DFT results

With GW (G₀W₀@PBE), we obtain for zinc-blende AlP a theoretical band gap of 2.31 eV. In the lab, it shows a band gap of 2.45 eV (zincblende, 298 K, indirect).